{"compound": "α-cristobalite SiO₂(101) with a surface NH₂ density of 4.9 nm⁻²", "system": "reaction N-H* + AlMe3 → N-AlMe2* + CH4 (first ligand exchange), periodic cell with a 1.63 nm² cross section", "method": "transition-state theory on HSE06-D3(BJ)//r2SCAN+rVV10", "remark": "r2SCAN+rVV10 missed its lab check on barriers; the surface is metastable, as it has a lower form", "log10 surface reaction rate constant (s⁻¹, from the adsorbed state, 100 °C)": -4.1, "log10 surface reaction rate constant (s⁻¹, from the adsorbed state, 200 °C)": -0.7, "log10 surface reaction rate constant (s⁻¹, from the adsorbed state, 300 °C)": 1.5, "log10 surface reaction rate constant (s⁻¹, from the adsorbed state, 400 °C)": 3.0}
{"compound": "amorphous In-Ga-Zn oxide (In:Ga:Zn = 2:2:1)", "system": "In atom (bonded to 6 O at 2.17 to 2.22 Å), defect-free, quenched sample 7", "method": "HSE06 on r2SCAN geometries", "remark": "such values missed their lab check, which had only other elements; a learned potential made the glass", "¹¹⁵In quadrupole coupling C_Q (eQV_zz/h) [MHz]": -59}
{"compound": "threefold-coordinated Si atom bonded to two N and one O, close to the Si₄O₅N₂/Si(001) interface", "system": "4.1 Å into the amorphous Si4O5N2 from interface 1, total charge 0, reaction: Si-H + HF → Si-F + H2", "method": "r2SCAN+rVV10", "remark": "one path at one site in one model; an end point may not be fully relaxed; more than one step, with one saddle converged; not checked against measurements", "activation energy of the forward reaction [eV]": 1.06}
{"compound": "ScBr₃* + AlI₂* → AlBrI₂* + ScBr₂* on Al₃Sc(111) (Al/Sc termination)", "method": "r2SCAN+rVV10//rev-vdW-DF2", "remark": "the same calculation in rev-vdW-DF2 missed its lab check; the barrier may be too low, as DFT didn't follow the whole path; the top lies below the separated reactants or products", "activation energy Ea (reference: reactants adsorbed separately) [eV]": 0.49}
{"compound": "CNH2 adsorbed on Si-terminated tetragonal MoSi2(112)", "method": "optB88-vdW//rev-vdW-DF2", "remark": "the same calculation in rev-vdW-DF2 missed its lab check", "formation energy taking CH₄(g), NH₃(g) and H₂(g) as reference states [eV]": 1.52}
{"compound": "vacant O site near the boundary between non-crystalline HfO₂ and non-crystalline In₂O₃", "system": "6.5 Å into the amorphous In2O3 from interface 1, total charge 0, reaction: the O vacancy + H2 → 2 H on its cations", "method": "HISS + transition-state theory with a kT/h prefactor", "remark": "one path at one site in one model; an end point may not be fully relaxed; more than one step, with one saddle converged; the path dips below its end; not checked against measurements", "base-10 logarithm of the reverse rate constant (s⁻¹) including zero-point energy at 125 °C": 2.1, "base-10 logarithm of the reverse rate constant (s⁻¹) including zero-point energy at 400 °C": 6.8}
{"compound": "gas-phase reaction MoEt5 → MoEt4 + Et", "method": "r2SCAN-D4//PBE0-D3(BJ)", "bond dissociation energy at 298 K (as an enthalpy) [kJ/mol]": 102.6}
{"compound": "bare (111) face of copper", "system": "HfCl4 adsorbed on a full inhibitor layer of pyrrole (bound by pyrrole → C4H4N* + ½ H2; 4.0 per nm²), less one molecule per cell,, lateral cell area: 1.48 nm²", "method": "transition-state theory on r2SCAN+rVV10", "remark": "not checked against measurements; the inhibitors move aside, over an unknown barrier; with estimated vibrations", "Arrhenius activation energy Ea,des for desorption of the intact molecule, T = 250 °C [eV]": 2.06, "lg(A/s⁻¹) for desorption of the undissociated molecule, T = 250 °C": 16.8, "log10 of the first-order rate constant for molecular desorption in s⁻¹ at 150 °C": -7.8, "log10 of the first-order rate constant for molecular desorption in s⁻¹ at 250 °C": -3.0, "log10 of the first-order rate constant for molecular desorption in s⁻¹ at 350 °C": 0.1}
{"compound": "gas-phase reaction InCl(NH2)2 → In(NH2)2 + Cl", "method": "PBE0-D3(BJ)", "remark": "not checked against measurements", "bond dissociation energy at 298 K (as an enthalpy) [kJ/mol]": 389.2, "entropy of reaction at 298 K and 1 bar [J/(mol K)]": 131}
{"compound": "amorphous InGaZnO4 of low density (4.75 g/cm³)", "system": "Ga atom (bonded to 4 O; 3.95 Å from the defect) at interstitial H (charge -1; as a hydroxyl; nearest metals Ga at 2.4 Å, Zn at 2.5 Å, In at 2.5 Å, Zn at 3.0 Å and In at 3.0 Å)", "method": "DFT (r2SCAN)", "remark": "not checked against measurements; a learned potential made the glass; it may ionize in a larger cell; metals trap two of the electrons, and in HSE06 such forms are almost never as stable as charge +1; without the cell's charged background, about 0.2 eV higher per unit of positive charge; with the core hole its sign may differ", "initial-state Ga 1s core-level binding energy shift relative to the Ga average in the defect-free film [eV]": 0.32, "Ga 1s binding energy shift without final-state effects, relative to the same atom in the absence of the defect [eV]": -0.13}
{"compound": "silicon (Si)", "space_group": "Fd3̄m", "system": "periodically ordered alloy containing 1 In_Si per 16 Si lattice sites, neutral Si₁₅In supercell, space group F4̄3m, uniaxial tension along [111], all other stress components relaxed", "method": "RPBE", "true stress in tension at 15% strain [GPa]": 14.9, "true stress in tension at 16.4% strain [GPa]": 15.1, "true stress in tension at 17.5% strain [GPa]": 15.0, "true stress in tension at 18.1% strain [GPa]": 14.7, "true stress in tension at 18.8% strain [GPa]": 14.3, "true stress in tension at 20% strain [GPa]": 13.7}
{"compound": "hcp magnesium", "method": "DFT (r2SCAN)", "remark": "not checked against measurements", "Mg s-state weight in the summed PDOS at EF [%]": 39, "Mg p-orbital share of the PDOS at EF [%]": 59, "Mg d-state weight in the summed PDOS at EF [%]": 2}
{"compound": "amorphous HfO2 between W(110) electrodes", "system": "Hf atom (bonded to 4 O at 1.95 to 2.21 Å and 2 W at 2.87 to 3.38 Å; 2.7 Å into the amorphous HfO2 from the electrode's outer plane) in a stack", "method": "PBEsol ΔSCF on r2SCAN geometries", "remark": "atoms' shifts narrowly missed their lab check; one small model of the interface; the stack has a lower, rebuilt form; a final state screened by an electron from the metal, up to 1 eV under the poorly screened one; the oxide's binding energies are probably too high", "offset of the solid's Fermi-referenced Hf 4f binding energy from the vacuum-referenced Hf 4f ionization energy of gaseous HfF₄ [eV]": -9.49}
{"compound": "aqueous conversion of [Fe(C2H4NO2)(OH)(H2O)3]⁺ (octahedral, sextet, ligand bound by 1 amine N and 1 carboxyl O) to [Fe(C2H5NO2)(OH)2(H2O)3]⁺ (octahedral, sextet, ligand bound by 1 carboxyl O, protonated at amine N)", "system": "balanced by liquid water; ligand, in any protonation state: glycinate", "method": "r2SCAN-D4/SMD//B3LYP-D4 with no outer waters", "remark": "not checked against measurements", "standard Gibbs energy change at 25 °C [kJ/mol]": 4.8}
{"compound": "Sc–Rb pair (neutral atoms, isolated)", "system": "b = 0 trajectory on the lowest electronic state found, as a function of relative translational energy", "method": "scalar-relativistic r2SCAN", "remark": "not checked against measurements", "distance of closest approach r0 at E = 1 eV [Å]": 2.355, "distance of closest approach r0 at E = 3 eV [Å]": 2.063, "distance of closest approach r0 at E = 10 eV [Å]": 1.723, "distance of closest approach r0 at E = 30 eV [Å]": 1.411, "distance of closest approach r0 at E = 100 eV [Å]": 1.080, "distance of closest approach r0 at E = 300 eV [Å]": 0.814}
{"compound": "wurtzite gallium nitride", "system": "substitutional B on the Ga site, μ_tot(q = +1) = 1 μB, μ_tot(q = 0) = 0 μB", "method": "HISS", "remark": "this method missed its lab check", "(+1/0) level relative to the valence band maximum [eV]": 0.63, "donor ionization energy (+1/0) [eV]": 3.43}